1. hydroxylated monoclinic HfO2(-111) surface (2.3 terminal OH/nm², 2.3 bridging OH/nm²), N atom (in C9H23HfN3; bonded to 2 C and Hf) of the adsorbed product of the step O-Hf(NEtMe)3* + O → O-Hf(NEtMe)2(NMeCHMe)* + OH (earlier: Hf(NEtMe)4 binds at O-H and loses NEtMe as HNEtMe), adsorption density 0.76 nm⁻²: r2SCAN ΔSCF on r2SCAN+rVV10 geometries (remark: its lab check passed, but had no case like this; the product may have lower forms) core-level N 1s binding energy (from the vacuum level of the adsorbate-free surface, calibrated to one measured line) 402.96 eV
2. GaN(10-10), with one NH2 on each top Ga and one H on each top N, surface N atom (bonded to H and Ga, and to Hf of the adsorbate; level with the adsorbate-free surface's top heavy atom) beside the adsorbed product of the step N-H* + Hf(NMe2)4 → N-Hf(NMe2)3* + HNMe2, coverage 1.01 per nm²: r2SCAN ΔSCF on r2SCAN+rVV10 geometries (remark: its lab check passed, but had no case like this; the product may have lower forms) core-level N 1s binding energy (from the vacuum level of the adsorbate-free surface, calibrated to one measured line) 400.36 eV, core-level N 1s binding-energy shift (relative to the substrate's own line) -0.71 eV, initial-state part of the N 1s shift (relative to the substrate's own line) -1.28 eV, final-state (screening) part of the N 1s shift (relative to the substrate's own line) 0.57 eV
3. 2×1-reconstructed Si(100) slab with both atoms of every dimer singly H-terminated, N atom (in NO; bonded to O, and to 2 Si of the surface) of reacted NO (inserted into a surface Si-Si bond), adsorption density 0.85 nm⁻²: r2SCAN ΔSCF on r2SCAN+rVV10 geometries (remark: its lab check passed, but had no case like this; other products may be lower; less sure, as electrons probably drifted into a level that the hole pulls down) core-level N 1s binding energy (from the vacuum level of the adsorbate-free surface, calibrated to one measured line) 403.82 eV
4. α-cristobalite SiO2(101) with 4.9 single silanols per nm², N atom (in a molecule with no bond to the surface; bonded to 2 H and C; accepting an H bond from O, donating an H bond to O) of intact adsorbed MeNH2, coverage 0.61 per nm²: PBEsol ΔSCF on r2SCAN+rVV10 geometries (remark: its lab check passed, but had no case like this) core-level N 1s binding energy (from the vacuum level of the adsorbate-free surface, calibrated to one measured line) 405.59 eV
5. bare NiSi(010), in the setting Pnma, whose b is the shortest axis, N atom (bonded to 2 C and Zr, and to Si of the surface; one of 2 alike) of intact adsorbed Zr(NMe2)4, coverage 0.44 per nm²: RPBE ΔSCF on r2SCAN+rVV10 geometries (remark: its lab check passed, but had no case like this; the thin slab distorts; the surface is metastable, as it has a lower form; partly dissociated, with a bond stretched by over 18%) core-level N 1s binding energy (from the Fermi level, calibrated to one measured line) 399.01 eV
6. bare (10-10)-oriented β-Si3N4 surface, N atom (bonded to H and 2 C, and to Si of the surface) of intact adsorbed HNMe2, adsorption density 0.76 nm⁻²: r2SCAN ΔSCF on r2SCAN+rVV10 geometries (remark: its lab check passed, but had no case like this; a bond of the surface opens) core-level N 1s binding energy (from the vacuum level of the adsorbate-free surface, calibrated to one measured line) 408.04 eV, core-level N 1s binding-energy shift (relative to the substrate's own line) 4.53 eV, initial-state part of the N 1s shift (relative to the substrate's own line) 3.58 eV, final-state (screening) part of the N 1s shift (relative to the substrate's own line) 0.95 eV
7. amorphous InGaZnO4 with 6.9 OH per nm², N atom (in C4H13HfN2O; bonded to 2 C and Hf) of the adsorbed product of the step O-Hf(NMe2)3* + H2O → O-Hf(NMe2)2(OH)* + HNMe2 (earlier: Hf(NMe2)4 binds at O-H and loses NMe2 as HNMe2), coverage 0.86 per nm²: HSE06 ΔSCF on r2SCAN+rVV10 geometries (remark: its lab check passed, but had no case like this; one small patch, and a learned potential made the glass; the surface is metastable, as it has a lower form; the product may have lower forms) core-level N 1s binding energy (from the vacuum level of the adsorbate-free surface, calibrated to one measured line) 402.62 eV
8. α-Al2O3 (0001) (hydroxylated, bridging OH: 15.3 nm⁻²), N atom (in a molecule with no bond to the surface; bonded to H and 2 Si; donating an H bond to O) of intact adsorbed SiMe3(NHSiMe3), adsorption density 0.73 nm⁻²: HSE06 ΔSCF on r2SCAN+rVV10 geometries (remark: its lab check passed, but had no case like this) core-level N 1s binding energy (from the vacuum level of the adsorbate-free surface, calibrated to one measured line) 401.99 eV
9. monoclinic ZrO2(010) between TiN(001) electrodes with 5.5 more O per nm², N atom (bonded to 6 Ti at 2.09 to 2.14 Å; 3.1 Å from the defect's centre; 4.3 Å into the electrode from the electrode's outer plane) at an N vacancy (4.3 Å into the electrode from the electrode's outer plane) in a stack: LAK ΔSCF on r2SCAN geometries (remark: atoms' shifts narrowly missed their lab check; one small model of the interface) core-level N 1s binding energy (from the Fermi level, calibrated to one measured line) 397.26 eV, core-level N 1s binding-energy shift (relative to the mean line inside the electrode without the defect) 0.14 eV
10. hydroxylated β-Ga2O3(010), with 5.8 terminal OH and 5.8 bridging OH per nm², N atom (in C6H18N3Ti; bonded to 2 C and Ti, and to Ga of the surface) of the adsorbed product of the step O-H* + Ti(NMe2)4 → O-Ti(NMe2)3* + HNMe2, coverage 0.73 per nm²: PBEsol ΔSCF on r2SCAN+rVV10 geometries (remark: its lab check passed, but had no case like this; the product may have lower forms) core-level N 1s binding energy (from the vacuum level of the adsorbate-free surface, calibrated to one measured line) 402.93 eV
11. AlN(10-10), with one NH2 on each top Al and one H on each top N, N atom (in C3H10AlN2O; bonded to H, N and Al; accepting an H bond from N) of the adsorbed product of the step N-AlMe(OiPr)* + N2H4 → N-Al(OiPr)(NHNH2)* + CH4 (earlier: AlMe2(OiPr) monomer binds at N-H and loses Me as CH4), coverage 1.08 per nm²: PBEsol ΔSCF on r2SCAN+rVV10 geometries (remark: its lab check passed, but had no case like this; the product may have lower forms) core-level N 1s binding energy (from the vacuum level of the adsorbate-free surface, calibrated to one measured line) 402.83 eV, core-level N 1s binding-energy shift (relative to the substrate's own line) 1.88 eV
12. W(001)/o-Hf0.5Zr0.5O2/W(001) heterostructure with excess O at an areal density of 6.0 nm⁻², added N atom (bonded to 4 W at 1.90 to 2.17 Å; in the electrode's outer plane that the polarization points towards) at interstitial N (in the electrode's outer plane that the polarization points towards) in a stack: LAK ΔSCF on r2SCAN geometries (remark: atoms' shifts narrowly missed their lab check; one small model of the interface; the stack has a lower, rebuilt form; atoms move off their sites; the oxide's binding energies are probably too high) core-level N 1s binding energy (from the Fermi level, calibrated to one measured line) 397.39 eV
13. orthorhombic Hf0.5Zr0.5O2 between TiN(111) electrodes, N atom (bonded to 6 Ti at 2.06 to 2.13 Å; 3.0 Å from the defect's centre; 1.2 Å into the electrode from the electrode's outer plane that the polarization points towards) at O on N's site (1.2 Å into the electrode from the electrode's outer plane that the polarization points towards) in a stack: LAK ΔSCF on r2SCAN geometries (remark: atoms' shifts narrowly missed their lab check; one small model of the interface; the stack's own moments are left out) core-level N 1s binding energy (from the Fermi level, calibrated to one measured line) 397.55 eV, core-level N 1s binding-energy shift (relative to the mean line inside the electrode without the defect) 0.57 eV
14. hydroxylated monoclinic ZrO2(-111), with 4.5 bridging OH per nm², N atom (bonded to H, C and N; donating an H bond to O) of intact adsorbed 1,2,4-triazole, coverage 0.75 per nm²: PBEsol ΔSCF on r2SCAN+rVV10 geometries (remark: its lab check passed, but had no case like this) core-level N 1s binding energy (from the vacuum level of the adsorbate-free surface, calibrated to one measured line) 406.21 eV
15. (111) face of TiN with NH filling all positions of the missing next nitrogen layer, N atom (in C6H18N3Ti; bonded to 2 H and Ti) of the adsorbed product of the step N-Ti(NEtMe)3* + NH3 → N-Ti(NH2)(NEtMe)2* + HNEtMe (earlier: Ti(NEtMe)4 binds at N-H and loses NEtMe as HNEtMe), adsorption density 1.08 nm⁻²: RPBE ΔSCF on r2SCAN+rVV10 geometries (remark: its lab check passed, but had no case like this; an idealized termination; the product may have lower forms; the hole is probably overscreened in this small cell) core-level N 1s binding energy (from the Fermi level, calibrated to one measured line) 397.58 eV, core-level N 1s binding-energy shift (relative to the substrate's own line) 0.36 eV
16. uncovered, distorted (100) face of TaN in its cubic phase, N atom (in C6H18N3Sn; bonded to 2 C and Sn) of reacted Sn(NMe2)4 (split into C6H18N3Sn (on Ta) and C2H6N (on Ta)), adsorption density 0.65 nm⁻²: RPBE ΔSCF on r2SCAN+rVV10 geometries (remark: its lab check passed, but had no case like this; the thin slab distorts; the surface is metastable, as it has a lower form; the slab is probably too thin, so it may be 0.4 eV off; other products may be lower; the hole is probably overscreened in this small cell) core-level N 1s binding energy (from the Fermi level, calibrated to one measured line) 398.79 eV, core-level N 1s binding-energy shift (relative to the substrate's own line) 0.34 eV
17. pristine Cu(100), N atom (in C2H6N; bonded to 2 C, and to 2 Cu of the surface) of reacted Sn(NMe2)4 (split into C6H18N3Sn (on Cu) and C2H6N (on Cu)), adsorption density 0.99 nm⁻²: PBEsol ΔSCF on r2SCAN+rVV10 geometries (remark: its lab check passed, but had no case like this; other products may be lower) core-level N 1s binding energy (from the Fermi level, calibrated to one measured line) 397.90 eV
18. MIM structure with a monoclinic HfO2(010) dielectric, TiN(001) electrodes and 3.7 × 10¹⁴ cm⁻² of excess O, N atom (bonded to 5 Ti at 2.04 to 2.11 Å; 2.2 Å from the defect's centre; 4.2 Å into the electrode from the electrode's other outer plane) at a Ti vacancy (4.2 Å into the electrode from the electrode's outer plane) in a stack: PBEsol ΔSCF on r2SCAN geometries (remark: atoms' shifts narrowly missed their lab check; one small model of the interface) core-level N 1s binding energy (from the Fermi level, calibrated to one measured line) 396.83 eV, core-level N 1s binding-energy shift (relative to the mean line inside the electrode without the defect) -0.55 eV, initial-state part of the N 1s shift (relative to the mean line inside the electrode without the defect) -0.52 eV, final-state (screening) part of the N 1s shift (relative to the mean line inside the electrode without the defect) -0.03 eV
19. bare Si0.5Ge0.5(100) slab with surface dimers buckled in a p(2 × 2) pattern, N atom (in C2H6N; bonded to 2 C, and to Si of the surface) of reacted HfCp(NMe2)3 (split into C9H17HfN2 (on Ge) and C2H6N (on Si)), adsorption density 0.82 nm⁻²: PBEsol ΔSCF on r2SCAN+rVV10 geometries (remark: its lab check passed, but had no case like this; one random arrangement of the alloy; other products may be lower) core-level N 1s binding energy (from the vacuum level of the adsorbate-free surface, calibrated to one measured line) 403.15 eV
20. amorphous Si2N2O surface bearing 1.7 NH2, 3.4 OH and 3.4 NH nm⁻², surface N atom (bonded to 2 H and Si, and to Hf of the adsorbate; level with the adsorbate-free surface's top heavy atom; one of 2 alike) beside intact adsorbed HfCl4, adsorption density 0.85 nm⁻²: HSE06 ΔSCF on r2SCAN+rVV10 geometries (remark: its lab check passed, but had no case like this; one small patch, and a learned potential made the glass; the surface is metastable, as it has a lower form) core-level N 1s binding energy (from the vacuum level of the adsorbate-free surface, calibrated to one measured line) 404.47 eV, core-level N 1s binding-energy shift (relative to the substrate's own line) 2.20 eV
21. W(110), with half a layer of O in threefold hollows (2×1), N atom (in H3N2; bonded to H and N, and to 2 W of the surface) of the adsorbed product of the step N2H4 → NHNH2* + H* (N2H4 dissociates at a bond to H), coverage 0.88 per nm²: RPBE ΔSCF on r2SCAN+rVV10 geometries (remark: its lab check passed, but had no case like this; the product may have lower forms) core-level N 1s binding energy (from the Fermi level, calibrated to one measured line) 399.55 eV
22. bare In0.5Ga0.5As(110), N atom (bonded to 2 C and Si, and to In of the surface) of intact adsorbed SiMe2(NMe2)2, coverage 0.69 per nm²: PBEsol ΔSCF on r2SCAN+rVV10 geometries (remark: its lab check passed, but had no case like this; the alloy is an ordered stand-in) core-level N 1s binding energy (from the vacuum level of the adsorbate-free surface, calibrated to one measured line) 404.08 eV
23. pristine Mo(110), N atom (in C2H6N; bonded to 2 C, and to 2 Mo of the surface) of reacted W(NtBu)2(NMe2)2 (split into C10H24N3W (on Mo) and C2H6N (on Mo)), adsorption density 0.65 nm⁻²: r2SCAN ΔSCF on r2SCAN+rVV10 geometries (remark: its lab check passed, but had no case like this; other products may be lower) core-level N 1s binding energy (from the Fermi level, calibrated to one measured line) 398.48 eV
24. pristine Ru(0001), N atom (bonded to 2 C and Si; one of 2 alike) of intact adsorbed SiH2(NEt2)2, adsorption density 0.63 nm⁻²: RPBE ΔSCF on r2SCAN+rVV10 geometries (remark: its lab check passed, but had no case like this; at best metastable, as a reacted form is lower) core-level N 1s binding energy (from the Fermi level, calibrated to one measured line) 398.35 eV